Relaxed structures from a DFT study of Au on Si's site at the perfect 60° dislocation in Si (Fd-3m)

They can include metastable forms and reference structures, such as a clean host or a free molecule. Learned potentials proposed many of the starting structures, and made any amorphous part.

The defect in the dipole's cell (AuSi575, charge -1), relaxed in r2SCAN:
576
Lattice="18.2425 -18.9558 -1.0481 21.6862 18.9558 0.6063 0 0 15.3992" pbc="T T T"
Si 17.62 -2.759 -0.058
Si 23.764 -0.405 -0.144
Si 25.89 0.433 -0.134
Si 19.828 -16.202 0.008
Si 22.112 -15.401 0.022
Si 15.472 -3.597 0.009
Si 22.098 -3.558 -0.028
Si 24.301 -2.731 -0.008
Si 15.494 -15.427 0.067
Si 15.646 -13.077 0.132
Si 22.277 -13.031 0.071
Si 24.55 -12.264 0.112
Si 17.85 -12.247 0.089
Si 17.893 -9.888 0.106
Si 24.595 -9.868 0.11
Si 20.102 -9.083 0.084
Si 13.496 -6.836 0.144
Si 20.045 -6.72 0.053
Si 26.841 -6.633 0.125
Si 15.637 -5.95 0.088
Si 22.254 -5.922 0.055
Si 29.085 -3.252 0.139
Si 11.294 -3.183 0.142
Si 13.538 -9.154 0.172
Si 26.849 -9.06 0.169
Si 29.088 -5.719 0.188
Si 11.339 -9.891 0.337
Si 10.888 -0.935 0.331
Si 31.536 -2.593 0.361
Si 9.125 -6.153 0.476
Si 38.802 -0.424 0.514
Si 32.299 -0.298 0.502
Si 34.556 0.404 0.541
Si 6.912 -6.801 0.594
Si 9.14 -3.865 0.584
Si 34.964 2.744 0.723
Si 4.99 -2.752 0.752
Si 30.801 3.824 0.888
Si 33.025 6.759 0.875
Si 5.435 -0.415 0.967
Si 7.709 0.309 1.037
Si 1.151 0.41 0.973
Si 30.809 6.109 0.996
Si 29.138 0.676 1.142
Si 8.4 2.621 1.133
Si 28.6 9.846 1.124
Si 28.693 2.961 1.214
Si 10.839 3.296 1.343
Si 10.84 5.751 1.297
Si 26.474 6.732 1.269
Si 13.084 9.073 1.316
Si 26.416 9.068 1.269
Si 24.305 13.054 1.34
Si 17.674 5.916 1.431
Si 24.303 5.923 1.38
Si 13.092 6.645 1.36
Si 19.887 6.71 1.425
Si 19.836 9.073 1.396
Si 15.341 9.872 1.375
Si 22.05 9.873 1.368
Si 22.096 12.232 1.391
Si 15.386 12.268 1.375
Si 17.663 13.027 1.413
Si 24.459 15.408 1.414
Si 15.616 2.73 1.496
Si 22.308 2.745 1.532
Si 17.824 3.55 1.513
Si 24.464 3.575 1.456
Si 17.831 15.395 1.465
Si 20.118 16.19 1.475
Si 13.966 -0.456 1.677
Si 20.501 -0.413 1.744
Si 16.102 0.391 1.667
Si 27.169 -0.307 1.798
Si 22.667 0.401 1.758
Si 18.768 -15.399 1.948
Si 18.748 -3.567 1.884
Si 25.529 -3.505 1.947
Si 14.37 -2.807 1.928
Si 20.93 -2.758 1.874
Si 16.534 -16.234 1.971
Si 18.936 -13.038 2.003
Si 21.172 -12.237 1.998
Si 21.22 -9.869 2.008
Si 16.794 -9.098 2.036
Si 23.455 -9.079 2.026
Si 16.734 -6.745 2.013
Si 23.413 -6.702 1.99
Si 18.916 -5.928 1.971
Si 25.645 -5.885 2.028
Si 12.36 -3.911 2.046
Si 27.761 -2.616 2.015
Si 14.58 -12.264 2.065
Si 14.612 -9.928 2.093
Si 27.973 -9.91 2.113
Si 30.223 -6.598 2.135
Si 12.431 -6.193 2.121
Si 32.517 -5.864 2.247
Si 10.234 -9.172 2.299
Si 32.639 -3.476 2.285
Si 31.21 0.672 2.332
Si 10.226 -6.871 2.362
Si 34.992 -2.752 2.353
Si 5.865 -5.976 2.542
Si 8.121 -2.958 2.544
Si 35.538 -0.426 2.46
Si 37.797 0.383 2.468
Si 5.936 -3.647 2.643
Si 33.963 3.608 2.668
Si 10.84 -0.901 2.775
Si 31.759 2.922 2.758
Si 34.061 5.938 2.771
Si 2.193 -0.403 2.898
Si 4.48 0.403 2.936
Si 8.562 -0.674 2.957
Si 4.956 2.742 2.994
Si 29.719 6.815 2.962
Si 29.695 9.117 3.026
Si 7.301 3.468 3.06
Si 7.421 5.861 3.094
Si 27.574 5.966 3.185
Si 9.708 6.608 3.199
Si 11.96 9.92 3.222
Si 25.324 9.895 3.19
Si 25.351 12.229 3.241
Si 12.144 2.629 3.323
Si 27.687 3.622 3.251
Si 14.282 5.885 3.306
Si 16.517 6.698 3.343
Si 23.196 6.721 3.303
Si 16.479 9.079 3.308
Si 23.14 9.073 3.283
Si 18.72 9.863 3.321
Si 18.771 12.231 3.334
Si 21.014 13.028 3.326
Si 25.563 2.782 3.397
Si 14.389 3.5 3.384
Si 21.172 3.558 3.435
Si 21.008 5.916 3.354
Si 21.19 15.388 3.388
Si 23.435 16.214 3.368
Si 12.678 0.308 3.504
Si 18.986 2.751 3.459
Si 17.2 -0.422 3.639
Si 19.358 0.402 3.636
Si 23.898 -0.395 3.694
Si 26.065 0.473 3.703
Si 22.099 -3.554 3.82
Si 17.626 -2.765 3.799
Si 24.314 -2.741 3.842
Si 19.832 -16.2 3.861
Si 15.477 -15.431 3.903
Si 22.111 -15.395 3.872
Si 22.276 -13.028 3.921
Si 17.845 -12.252 3.936
Si 20.1 -9.084 3.931
Si 20.045 -6.719 3.9
Si 15.636 -5.957 3.943
Si 22.257 -5.921 3.901
Si 15.481 -3.602 3.854
Si 11.216 -3.002 3.855
Si 15.636 -13.077 3.971
Si 24.548 -12.263 3.961
Si 17.889 -9.891 3.955
Si 24.593 -9.87 3.96
Si 26.848 -9.068 4.02
Si 13.509 -6.875 4.048
Si 26.836 -6.644 3.976
Si 29.088 -5.753 4.039
Si 29.074 -3.306 3.989
Si 13.542 -9.186 4.051
Si 11.337 -9.911 4.191
Si 31.511 -2.641 4.204
Si 9.133 -6.103 4.314
Si 32.105 -0.316 4.254
Si 34.436 0.406 4.347
Si 6.92 -6.766 4.437
Si 9.132 -3.804 4.409
Si 38.823 -0.433 4.378
Si 5.015 -2.754 4.617
Si 34.937 2.735 4.56
Si 33.018 6.737 4.73
Si 1.147 0.413 4.823
Si 30.808 3.774 4.758
Si 30.805 6.073 4.85
Si 5.536 -0.427 4.858
Si 7.879 0.288 4.975
Si 8.433 2.627 4.994
Si 28.6 9.881 4.971
Si 26.444 6.811 5.077
Si 26.403 9.129 5.095
Si 10.854 3.304 5.201
Si 10.846 5.756 5.152
Si 24.3 5.934 5.223
Si 13.095 6.647 5.211
Si 13.086 9.074 5.167
Si 19.836 9.074 5.246
Si 15.343 9.87 5.226
Si 22.051 9.875 5.216
Si 22.098 12.235 5.241
Si 15.389 12.263 5.227
Si 24.313 13.045 5.193
Si 15.603 2.731 5.342
Si 28.721 2.944 5.256
Si 24.451 3.581 5.308
Si 17.669 5.915 5.281
Si 19.885 6.709 5.274
Si 17.666 13.02 5.265
Si 17.836 15.386 5.317
Si 24.475 15.404 5.274
Si 20.121 16.184 5.326
Si 22.299 2.752 5.371
Si 17.818 3.547 5.361
Si 13.827 -0.501 5.5
Si 15.988 0.38 5.502
Si 20.532 -0.412 5.565
Si 22.695 0.408 5.556
Si 18.753 -3.569 5.737
Si 20.934 -2.759 5.724
Si 27.235 -0.321 5.69
Si 16.519 -16.234 5.811
Si 18.76 -15.404 5.795
Si 21.169 -12.24 5.849
Si 23.412 -6.701 5.841
Si 18.925 -5.928 5.821
Si 12.287 -3.741 5.809
Si 25.532 -3.504 5.802
Si 14.371 -2.809 5.765
Si 18.93 -13.042 5.852
Si 14.597 -12.277 5.92
Si 21.217 -9.871 5.858
Si 16.8 -9.096 5.887
Si 23.455 -9.081 5.876
Si 16.743 -6.741 5.864
Si 12.383 -6.066 5.937
Si 25.646 -5.885 5.881
Si 27.781 -2.637 5.868
Si 14.63 -9.951 5.953
Si 27.974 -9.908 5.965
Si 30.226 -6.604 5.993
Si 10.239 -9.15 6.139
Si 32.518 -5.866 6.099
Si 32.639 -3.478 6.138
Si 10.219 -6.847 6.201
Si 34.988 -2.755 6.197
Si 35.478 -0.42 6.269
Si 37.764 0.383 6.297
Si 31.38 0.648 6.251
Si 5.881 -5.965 6.399
Si 8.183 -2.954 6.418
Si 29.097 0.869 6.401
Si 5.98 -3.634 6.508
Si 34.006 3.621 6.529
Si 31.818 2.936 6.627
Si 34.077 5.947 6.625
Si 2.176 -0.404 6.734
Si 4.443 0.413 6.749
Si 4.956 2.746 6.837
Si 29.711 6.841 6.799
Si 8.766 -0.729 6.915
Si 7.301 3.481 6.902
Si 7.42 5.869 6.941
Si 29.701 9.141 6.864
Si 27.506 6.155 7.019
Si 9.708 6.613 7.049
Si 27.575 3.872 7.055
Si 23.142 9.08 7.132
Si 11.962 9.917 7.075
Si 25.333 9.89 7.056
Si 25.365 12.23 7.099
Si 12.148 2.599 7.182
Si 25.555 2.793 7.239
Si 14.387 3.492 7.238
Si 14.279 5.879 7.159
Si 21.012 5.917 7.202
Si 16.514 6.696 7.195
Si 23.199 6.729 7.151
Si 16.477 9.077 7.161
Si 18.719 9.861 7.173
Si 18.769 12.228 7.188
Si 21.011 13.023 7.178
Si 21.183 15.384 7.24
Si 23.423 16.212 7.212
Si 18.986 2.752 7.305
Si 21.172 3.558 7.284
Si 17.199 -0.417 7.446
Si 12.743 0.283 7.429
Si 23.811 -0.396 7.522
Si 19.37 0.402 7.452
Si 25.954 0.445 7.516
Si 17.618 -2.758 7.641
Si 19.829 -16.204 7.71
Si 22.113 -15.403 7.723
Si 15.47 -3.596 7.708
Si 22.099 -3.554 7.671
Si 24.307 -2.732 7.691
Si 15.495 -15.431 7.761
Si 15.643 -13.08 7.831
Si 22.277 -13.033 7.772
Si 24.549 -12.266 7.813
Si 17.847 -12.249 7.787
Si 17.892 -9.889 7.805
Si 24.594 -9.87 7.811
Si 20.101 -9.082 7.783
Si 13.497 -6.834 7.843
Si 20.046 -6.719 7.753
Si 26.84 -6.638 7.829
Si 15.637 -5.949 7.787
Si 22.256 -5.92 7.753
Si 11.295 -3.179 7.842
Si 13.54 -9.151 7.871
Si 26.849 -9.065 7.872
Si 29.092 -5.744 7.895
Si 29.088 -3.291 7.852
Si 11.342 -9.883 8.035
Si 10.887 -0.932 8.033
Si 31.536 -2.625 8.063
Si 9.126 -6.145 8.176
Si 38.797 -0.425 8.224
Si 32.226 -0.318 8.182
Si 34.507 0.398 8.23
Si 6.912 -6.789 8.295
Si 9.141 -3.859 8.284
Si 34.965 2.733 8.418
Si 4.991 -2.753 8.453
Si 30.803 3.843 8.58
Si 33.03 6.768 8.572
Si 5.438 -0.416 8.669
Si 7.71 0.309 8.738
Si 1.15 0.406 8.678
Si 30.814 6.127 8.685
Si 8.401 2.62 8.835
Si 28.597 9.861 8.827
Si 29.046 0.917 8.855
Si 28.637 3.169 8.962
Si 10.84 3.296 9.044
Si 10.841 5.751 8.999
Si 26.438 6.81 8.996
Si 13.085 9.073 9.021
Si 26.398 9.125 8.982
Si 24.308 13.048 9.04
Si 17.674 5.918 9.13
Si 24.291 5.938 9.076
Si 13.093 6.645 9.062
Si 19.888 6.71 9.124
Si 19.837 9.073 9.096
Si 15.342 9.872 9.079
Si 22.051 9.873 9.067
Si 22.097 12.232 9.091
Si 15.386 12.269 9.084
Si 17.664 13.026 9.117
Si 24.461 15.403 9.115
Si 15.616 2.731 9.194
Si 22.295 2.754 9.225
Si 17.824 3.552 9.211
Si 24.445 3.589 9.154
Si 17.828 15.395 9.173
Si 20.118 16.188 9.178
Si 13.966 -0.455 9.377
Si 20.507 -0.411 9.419
Si 16.103 0.393 9.366
Si 22.673 0.41 9.42
Si 27.171 -0.273 9.473
Si 18.765 -15.399 9.645
Si 18.749 -3.565 9.582
Si 14.37 -2.805 9.627
Si 20.93 -2.756 9.572
Si 16.529 -16.234 9.669
Si 18.935 -13.037 9.701
Si 21.172 -12.234 9.697
Si 21.222 -9.866 9.707
Si 16.796 -9.096 9.736
Si 23.458 -9.073 9.725
Si 16.735 -6.743 9.712
Si 23.419 -6.692 9.69
Si 18.918 -5.925 9.67
Si 25.652 -5.869 9.73
Si 12.361 -3.908 9.746
Si 25.538 -3.482 9.651
Si 27.778 -2.586 9.712
Si 14.583 -12.26 9.763
Si 14.614 -9.924 9.792
Si 27.973 -9.909 9.817
Si 30.222 -6.598 9.85
Si 12.433 -6.19 9.82
Si 10.238 -9.165 9.998
Si 32.513 -5.858 9.958
Si 32.628 -3.467 10.007
Si 31.16 0.719 10.002
Si 10.228 -6.865 10.061
Si 34.98 -2.751 10.057
Si 5.865 -5.974 10.246
Si 8.122 -2.956 10.246
Si 35.485 -0.418 10.164
Si 37.764 0.386 10.165
Si 5.937 -3.646 10.346
Si 31.778 2.944 10.44
Si 33.979 3.614 10.356
Si 10.841 -0.901 10.478
Si 34.065 5.943 10.466
Si 2.196 -0.406 10.6
Si 4.482 0.402 10.637
Si 8.564 -0.674 10.659
Si 4.957 2.741 10.695
Si 29.719 6.827 10.657
Si 29.699 9.127 10.722
Si 7.301 3.468 10.761
Si 7.421 5.861 10.795
Si 27.55 6.047 10.899
Si 9.708 6.608 10.9
Si 11.96 9.92 10.927
Si 25.318 9.909 10.916
Si 12.146 2.628 11.023
Si 27.646 3.727 10.982
Si 14.284 5.884 11.007
Si 16.519 6.697 11.044
Si 23.192 6.723 11.008
Si 16.481 9.078 11.011
Si 23.138 9.076 10.986
Si 18.722 9.861 11.023
Si 18.773 12.229 11.037
Si 25.348 12.239 10.954
Si 21.015 13.026 11.028
Si 25.545 2.814 11.09
Si 14.392 3.5 11.085
Si 21.168 3.559 11.138
Si 21.006 5.917 11.055
Si 21.191 15.386 11.09
Si 23.437 16.21 11.069
Si 12.681 0.307 11.205
Si 18.985 2.752 11.157
Si 17.211 -0.419 11.333
Si 19.373 0.405 11.326
Si 23.866 -0.381 11.36
Si 26.01 0.501 11.368
Si 22.103 -3.547 11.519
Si 17.629 -2.762 11.498
Si 24.313 -2.72 11.542
Si 19.828 -16.199 11.559
Si 15.475 -15.43 11.6
Si 22.108 -15.393 11.571
Si 22.276 -13.026 11.62
Si 17.846 -12.249 11.634
Si 20.103 -9.08 11.63
Si 20.049 -6.715 11.599
Si 15.638 -5.953 11.642
Si 22.26 -5.914 11.601
Si 15.483 -3.599 11.553
Si 11.217 -3.003 11.557
Si 15.638 -13.074 11.67
Si 24.547 -12.259 11.66
Si 17.892 -9.887 11.654
Si 24.594 -9.865 11.659
Si 26.848 -9.059 11.721
Si 13.511 -6.872 11.747
Si 26.836 -6.632 11.68
Si 29.081 -5.73 11.745
Si 29.066 -3.271 11.704
Si 13.546 -9.181 11.75
Si 11.341 -9.908 11.888
Si 31.493 -2.594 11.916
Si 9.134 -6.105 12.015
Si 32.01 -0.245 11.998
Si 6.922 -6.77 12.139
Si 9.133 -3.805 12.11
Si 38.811 -0.43 12.068
Si 34.377 0.419 12.06
Si 5.015 -2.754 12.319
Si 34.934 2.742 12.261
Si 30.817 3.779 12.431
Si 33.023 6.741 12.426
Si 1.139 0.414 12.516
Si 30.81 6.072 12.535
Si 5.537 -0.427 12.559
Si 7.88 0.288 12.676
Si 8.434 2.626 12.695
Si 28.603 9.876 12.675
Si 28.772 2.801 12.786
Si 26.444 6.812 12.817
Si 26.405 9.13 12.818
Si 10.855 3.304 12.901
Si 10.847 5.756 12.852
Si 24.299 5.934 12.927
Si 13.096 6.647 12.912
Si 13.086 9.074 12.87
Si 19.836 9.071 12.949
Si 15.343 9.871 12.928
Si 22.051 9.873 12.921
Si 22.098 12.233 12.944
Si 15.388 12.265 12.932
Si 24.312 13.049 12.904
Si 15.606 2.729 13.043
Si 24.443 3.583 13.018
Si 17.671 5.912 12.983
Si 19.886 6.706 12.979
Si 17.665 13.022 12.964
Si 17.832 15.388 13.017
Si 24.475 15.406 12.979
Si 20.117 16.185 13.024
Si 22.293 2.754 13.075
Si 17.821 3.544 13.064
Si 13.834 -0.502 13.199
Si 15.999 0.379 13.2
Si 20.538 -0.407 13.264
Si 22.699 0.412 13.259
Si 18.757 -3.564 13.436
Si 20.938 -2.754 13.424
Si 27.053 -0.241 13.384
Si 16.514 -16.23 13.511
Si 18.756 -15.401 13.493
Si 21.169 -12.236 13.548
Si 23.417 -6.692 13.541
Si 18.93 -5.922 13.521
Si 12.287 -3.745 13.51
Si 25.543 -3.468 13.5
Si 14.371 -2.812 13.465
Si 18.93 -13.04 13.551
Si 14.619 -12.25 13.62
Si 21.219 -9.867 13.558
Si 16.81 -9.083 13.586
Si 23.456 -9.074 13.575
Si 16.749 -6.732 13.563
Si 12.382 -6.071 13.637
Si 25.649 -5.863 13.583
Si 27.771 -2.539 13.561
Si 14.643 -9.932 13.652
Si 27.974 -9.905 13.663
Si 30.222 -6.592 13.693
Si 10.237 -9.163 13.838
Si 32.513 -5.851 13.796
Si 32.631 -3.457 13.837
Si 10.217 -6.858 13.901
Si 34.984 -2.746 13.894
Si 35.474 -0.413 13.958
Si 37.759 0.388 13.987
Si 5.882 -5.968 14.101
Si 8.183 -2.956 14.118
Au 29.096 0.763 14.062
Si 31.456 0.797 14.057
Si 5.981 -3.637 14.209
Si 34.054 3.677 14.227
Si 31.871 3.041 14.325
Si 34.105 5.988 14.325
Si 2.173 -0.4 14.428
Si 4.441 0.415 14.446
Si 4.955 2.748 14.536
Si 29.717 6.812 14.494
Si 8.766 -0.731 14.615
Si 7.3 3.483 14.601
Si 7.42 5.871 14.639
Si 29.699 9.117 14.563
Si 27.652 3.696 14.679
Si 27.548 6.017 14.694
Si 9.708 6.615 14.747
Si 23.144 9.076 14.837
Si 11.96 9.925 14.774
Si 25.335 9.886 14.771
Si 25.366 12.227 14.807
Si 12.148 2.597 14.882
Si 25.56 2.774 14.937
Si 14.388 3.489 14.938
Si 14.28 5.876 14.859
Si 21.014 5.913 14.907
Si 16.515 6.693 14.894
Si 23.202 6.723 14.858
Si 16.478 9.074 14.859
Si 18.718 9.86 14.873
Si 18.769 12.228 14.886
Si 21.01 13.024 14.877
Si 21.182 15.385 14.937
Si 23.42 16.217 14.911
Si 18.989 2.75 15.01
Si 21.175 3.553 14.993
Si 17.207 -0.416 15.149
Si 12.745 0.28 15.127
Si 19.381 0.402 15.159
